r²SCAN run on baddeleyite-type hafnium oxide, hydrogen on the oxygen site (HO), three-coordinate oxygen site, defect charge +1 finished: H displacement from the ideal lattice site = 0.06 angstrom